Computed values

According to r²SCAN+rVV10, the P21/c monoclinic phase of Hf0.5Zr0.5O2 with Y dopants at 6.25% of cation sites and charge-neutralizing O vacancies at 1.56% of sites (clamped to the polar phase's (111) plane at +3% biaxial strain, in its own lowest orientation, one quasi-random Hf15Zr15Y2O63 cell) has a mean atomic charge of Y from Bader analysis of 2.24 e, a mean atomic charge of Hf from Bader analysis of 2.71 e, a mean atomic charge of Zr from Bader analysis of 2.68 e and a mean atomic charge of O from Bader analysis of -1.35 e. At the transition-state theory on rev-vdW-DF2//r²SCAN+rVV10 level, the reaction [CH3O3S]* + Ru(EtCp)2 → EtCp* + [CH3O3S]Ru(EtCp) (Ru(EtCp)2 = bis(ethylcyclopentadienyl)ruthenium) at a full inhibitor layer of methanesulfonic acid (bound by MeSO3H + NH2* → CH3SO3* + NH3; 3.4 per nm²) on amorphous Si3N4 with 4.3 NH2 and 4.3 NH per nm² (1.16 nm² cell, gas at 10 Pa) (remark: not checked against measurements; from a constrained structure, not a true saddle; its edge-sharing tetrahedra may be unusually reactive; one patch of a glass that a learned potential made; the slab has a lower form; with estimated vibrations) shows a log10 of the forward rate constant from the adsorbed state (s⁻¹) at 250 °C of -43.5. At the harmonic transition-state theory on rev-vdW-DF2 level, the reaction MoCp(CO)2(NO)* → Mo(CO)2(NO)* + (Cp)* on Mo(110) precovered with 1.1 (Cp) per nm² (1.75 nm² cell) (remark: this method missed its lab check on clean surfaces' barriers; it may split as it lands; DFT didn't follow the whole path; may be too fast, as any rise to the separated fragments isn't counted) shows a log₁₀ of the forward rate constant kf (s⁻¹) at 200 °C of -13.8, a log₁₀ of the forward rate constant kf (s⁻¹) at 300 °C of -8.9 and a log₁₀ of the forward rate constant kf (s⁻¹) at 400 °C of -5.5. According to a mean-field microkinetic model on rev-vdW-DF2 (worse than guessing on published processes), RhCp(CO)2 + H2O thermal ALD of Rh on an Rh(111) substrate (doses: 10 Pa for 2 s then 100 Pa for 10 s, with 5 s purges) (remark: this model missed its lab check; the model has no sink for the precursor's carbon, so any that stays limits growth; rests on which adsorbates are assumed to crowd each other; the precursor may go on decomposing, so the real window may end far lower; the film may be impure; near this end, the cycles swing, perhaps falsely, and their mean is taken) has a T_min of the ALD window (scan range 50–400 °C) of 375 °C. According to HSE06-D3(BJ)//r²SCAN+rVV10, the etch step (*O)3SiH + HCl(g) → (*O)2SiHCl + *OH (HCl breaking the Si-O back bond) on α-cristobalite SiO2(101) with 4.9 Si-H per nm² (1.63 nm² cell) (remark: not checked against measurements) has an adsorption energy E_ads before reaction (negative = exothermic) of -0.26 eV, a product energy relative to the separated reactants of 0.66 eV and a reaction energy at the most favourable site found (product relative to separated reactants) of 0.14 eV. At the rev-vdW-DF2 level, the band of the Si-H stretch of SiH bonded to three Si (2 modes per cell) at the reacting site before the step Si2H5* → SiH* + SiH4(g) (at two bonded surface atoms (Si-Si2H5 and Si-H)) on Si(110) covered with hydrogen except at the reacting site (1.3 nm² cell) shows a ⟨d⟩ of the stretching bonds of 1.505 Å. At the CCSD(T)//ωB97X-D3(BJ) level, the appearance of H⁺ from gaseous SnH2(PH3) under electron impact (co-products: SnH(PH3) + 2 e⁻) (remark: not checked against measurements) shows a thermodynamic energy threshold E_thr at 0 K of 16.28 eV. At the r²SCAN + Boltzmann transport with a constant mean free path level, SrSi2 (P4332) (r2SCAN structure) (remark: not checked against measurements; its Fermi surface is small, so slight doping could change this greatly; it has a gap, or nearly one, in some functional, so may be no metal) shows a [ρ(B) − ρ(0)]/ρ(0) (orbital, B ⊥ J, mean of three axes, Bλ = 100 T nm) of 5.5 %, a [ρ(B) − ρ(0)]/ρ(0) (orbital, B ⊥ J, mean of three axes, Bλ = 1000 T nm) of 190 %, an orbital contribution to the longitudinal magnetoresistance at Bλ = 100 T nm, averaged over x, y and z of 0.66 % and an orbital contribution to the longitudinal magnetoresistance at Bλ = 1000 T nm, averaged over x, y and z of 5.9 %.